First-principles data

Q: What does HSE06 + SOC give for the interface of HgCdS (18.75% Hg) with zinc telluride, coherently strained to (001)-oriented ZnTe?
A: The electron barrier from the first layer into the second is 1.428 eV, the hole barrier from the first layer into the second is -0.970 eV, the computed first layer's gap is 1.531 eV and the computed second layer's gap is 1.989 eV.

Task: estimate the HSE06 + SOC result for the interface of AlGaP (18.75% Al) with AlGaP (37.5% Al), coherently strained to (001)-oriented Al$_{0.375}$Ga$_{0.625}$P.
Answer: electron barrier from the first layer into the second -0.120 eV, hole barrier from the first layer into the second 0.114 eV, computed first layer's gap 2.242 eV and computed second layer's gap 2.235 eV

Q: What does a dielectric-dependent hybrid + SOC give for the interface of strontium titanate with La$_{0.5}$Bi$_{0.5}$InO$_{3}$, coherently strained to (001)-oriented LaAl$_{0.5}$Y$_{0.5}$O$_{3}$ (remark: this method failed a lab check: barrier for electrons)?
A: The electron barrier from the first layer into the second is 1.068 eV.

Q: What does HSE06 + SOC give for In0.1875Al0.8125As/Ge on Ge(110) (remark: this method failed a lab check: barrier for electrons)?
A: The electron barrier from the first layer into the second is -0.083 eV.

Q: What does HSE06 + SOC give for AlAs0.6875P0.3125/GaAs0.875Sb0.125 on GaAs(001)?
A: The electron barrier from the first layer into the second is 0.030 eV, the hole barrier from the first layer into the second is -0.903 eV, the computed first layer's gap is 1.930 eV and the computed second layer's gap is 1.057 eV.

Task: estimate the HSE06 + SOC result for the interface of GaAsSb (6.25% Sb) with germanium, coherently strained to (110)-oriented Ge (remark: this method failed a lab check: barrier for electrons).
Answer: electron barrier from the first layer into the second 0.032 eV

Task: estimate the HSE06 + SOC result for the interface of GaAsSb (6.25% Sb) with aluminum arsenide, coherently strained to (001)-oriented GaAs.
Answer: electron barrier from the first layer into the second 0.137 eV, hole barrier from the first layer into the second 0.701 eV, computed first layer's gap 1.133 eV and computed second layer's gap 1.971 eV

Task: estimate the HSE06 + SOC result for Si0.3125Ge0.6875/Si0.125Ge0.875 on Si0.15625Ge0.84375(001).
Answer: electron barrier from the first layer into the second 0.148 eV, hole barrier from the first layer into the second -0.134 eV, computed first layer's gap 0.844 eV and computed second layer's gap 0.858 eV

Task: estimate the HSE06 + SOC result for In0.625Al0.375As/In0.9375Ga0.0625P on In0.625Al0.375As(001).
Answer: electron barrier from the first layer into the second -0.040 eV, hole barrier from the first layer into the second 0.190 eV, computed first layer's gap 1.133 eV and computed second layer's gap 1.283 eV

Q: What does a dielectric-dependent hybrid + SOC give for the interface of β-(Al0.25Ga0.75)2O3 with β-Al1.5In0.25Ga0.25O3, coherently strained to (−201)-oriented β-(Al0.25Ga0.75)2O3?
A: The electron barrier from the first layer into the second is 0.672 eV, the computed first layer's gap is 5.554 eV and the computed second layer's gap is 6.337 eV.

Task: estimate the a dielectric-dependent hybrid + SOC result for the interface of β-(Al$_{0.375}$Ga$_{0.625}$)$_{2}$O$_{3}$ with β-Al$_{0.5}$In$_{0.25}$Ga$_{1.25}$O$_{3}$, coherently strained to (001)-oriented β-Ga$_{2}$O$_{3}$.
Answer: electron barrier from the first layer into the second -0.452 eV, computed first layer's gap 5.714 eV and computed second layer's gap 5.159 eV

Task: estimate the HSE06 + SOC result for the interface of indium arsenide with InGaAs (25% In), coherently strained to (001)-oriented In$_{0.5}$Al$_{0.5}$As.
Answer: electron barrier from the first layer into the second 0.244 eV, hole barrier from the first layer into the second 0.071 eV, computed first layer's gap 0.318 eV and computed second layer's gap 0.632 eV

Task: estimate the HSE06 + SOC result for the interface of AlPSb (6.25% Sb) with GaAsP (87.5% P), coherently strained to (001)-oriented GaAs$_{0.125}$P$_{0.875}$.
Answer: electron barrier from the first layer into the second 0.631 eV, hole barrier from the first layer into the second -0.283 eV, computed first layer's gap 1.801 eV and computed second layer's gap 2.149 eV

Q: What does a dielectric-dependent hybrid + SOC give for the interface of barium stannate with Y$_{0.5}$Bi$_{0.5}$Sc$_{0.25}$Lu$_{0.75}$O$_{3}$, coherently strained to (001)-oriented BaSnO$_{3}$ (remark: this method failed a lab check: barrier for electrons)?
A: The electron barrier from the first layer into the second is 2.578 eV.

Q: What does HSE06 + SOC give for the interface of SiGe (46.875% Ge) with silicon, coherently strained to (001)-oriented Si?
A: The electron barrier from the first layer into the second is -0.165 eV, the hole barrier from the first layer into the second is 0.489 eV, the computed first layer's gap is 0.799 eV and the computed second layer's gap is 1.123 eV.

Q: What does a dielectric-dependent hybrid + SOC give for the interface of K$_{0.5}$Na$_{0.5}$NbO$_{3}$ with BaHf$_{0.75}$Ti$_{0.25}$O$_{3}$, coherently strained to (001)-oriented PrScO$_{3}$ (remark: this method failed a lab check: barrier for electrons)?
A: The electron barrier from the first layer into the second is 1.211 eV.

Task: estimate the HSE06 + SOC result for MgS/In0.3125Ga0.6875P on GaAs(110) (remark: this method failed a lab check: barrier for electrons).
Answer: electron barrier from the first layer into the second -0.402 eV

Q: What does HSE06 + SOC give for InAs/Al0.1875Ga0.8125Sb on GaSb(001)?
A: The electron barrier from the first layer into the second is 1.024 eV, the hole barrier from the first layer into the second is -0.487 eV, the computed first layer's gap is 0.263 eV and the computed second layer's gap is 0.800 eV.

Q: What does HSE06 + SOC give for the interface of In$_{0.3125}$Ga$_{0.6875}$As$_{0.6875}$P$_{0.3125}$ with AlAsP (12.5% P), coherently strained to (001)-oriented GaAs?
A: The electron barrier from the first layer into the second is 0.148 eV, the hole barrier from the first layer into the second is 0.581 eV, the computed first layer's gap is 1.244 eV and the computed second layer's gap is 1.974 eV.

Task: estimate the HSE06 + SOC result for In0.6875Al0.3125P/InP0.8125Sb0.1875 on InP(001).
Answer: electron barrier from the first layer into the second -0.486 eV, hole barrier from the first layer into the second -0.536 eV, computed first layer's gap 1.835 eV and computed second layer's gap 0.813 eV

Task: estimate the HSE06 + SOC result for the interface of ZnSeTe (62.5% Te) with indium phosphide, coherently strained to (110)-oriented InP (remark: this method failed a lab check: barrier for electrons).
Answer: electron barrier from the first layer into the second -0.642 eV

Task: estimate the a dielectric-dependent hybrid + SOC result for the interface of strontium zirconate with barium stannate, coherently strained to (001)-oriented BaSnO$_{3}$ (remark: this method failed a lab check: barrier for electrons).
Answer: electron barrier from the first layer into the second -2.890 eV

Q: What does HSE06 + SOC give for Al0.9375Ga0.0625As/Si0.125Ge0.875 on GaAs(110) (remark: this method failed a lab check: barrier for electrons)?
A: The electron barrier from the first layer into the second is -0.069 eV.

Q: What does a dielectric-dependent hybrid + SOC give for KNbO3/LaAl0.5Y0.5O3 on SrTiO3(001) (remark: this method failed a lab check: barrier for electrons)?
A: The electron barrier from the first layer into the second is 3.767 eV.

Q: What does HSE06 + SOC give for the interface of In$_{0.125}$Al$_{0.125}$Ga$_{0.75}$Sb with aluminum antimonide, coherently strained to (001)-oriented GaSb?
A: The electron barrier from the first layer into the second is 0.390 eV, the hole barrier from the first layer into the second is 0.432 eV, the computed first layer's gap is 0.634 eV and the computed second layer's gap is 1.456 eV.

Q: What does HSE06 + SOC give for the interface of AlAsP (25% P) with Zn$_{0.0625}$Mg$_{0.9375}$S$_{0.5}$Se$_{0.5}$, coherently strained to (110)-oriented In$_{0.0625}$Al$_{0.9375}$As (remark: this method failed a lab check: barrier for electrons)?
A: The electron barrier from the first layer into the second is 0.181 eV.

Task: estimate the HSE06 + SOC result for the interface of germanium with SiGe (15.625% Ge), coherently strained to (110)-oriented Si$_{0.9375}$Ge$_{0.0625}$.
Answer: electron barrier from the first layer into the second -0.131 eV, hole barrier from the first layer into the second 0.919 eV, computed first layer's gap 0.239 eV and computed second layer's gap 1.027 eV

Q: What does HSE06 + SOC give for the interface of SiGe (18.75% Ge) with SiSn (3.125% Sn), coherently strained to (001)-oriented Si$_{0.96875}$Sn$_{0.03125}$?
A: The electron barrier from the first layer into the second is -0.075 eV, the hole barrier from the first layer into the second is 0.058 eV, the computed first layer's gap is 1.043 eV and the computed second layer's gap is 1.027 eV.

Q: What does HSE06 + SOC give for the interface of InGaP (12.5% In) with Al$_{0.625}$Ga$_{0.375}$As$_{0.125}$P$_{0.875}$, coherently strained to (001)-oriented GaP?
A: The electron barrier from the first layer into the second is -0.329 eV, the hole barrier from the first layer into the second is 0.298 eV, the computed first layer's gap is 2.106 eV and the computed second layer's gap is 2.075 eV.

Q: What does HSE06 + SOC give for AlP/GaP on GaP(110)?
A: The electron barrier from the first layer into the second is 0.610 eV, the hole barrier from the first layer into the second is -0.584 eV, the computed first layer's gap is 2.193 eV and the computed second layer's gap is 2.218 eV.
Experiment gives the interface of AlP with GaP (zincblende) a valence band offset of 0.55 eV (GaP's edge is the higher).

Q: What does HSE06 + SOC give for the interface of SiGe (28.125% Ge) with SiGe (50% Ge), coherently strained to (001)-oriented Si$_{0.5}$Ge$_{0.5}$?
A: The electron barrier from the first layer into the second is 0.213 eV, the hole barrier from the first layer into the second is -0.128 eV, the computed first layer's gap is 0.883 eV and the computed second layer's gap is 0.968 eV.

Task: estimate the HSE06 + SOC result for the interface of InAlP (25% In) with AlGaP (31.25% Al), coherently strained to (001)-oriented Al$_{0.9375}$Ga$_{0.0625}$P.
Answer: electron barrier from the first layer into the second 0.290 eV, hole barrier from the first layer into the second -0.156 eV, computed first layer's gap 2.063 eV and computed second layer's gap 2.197 eV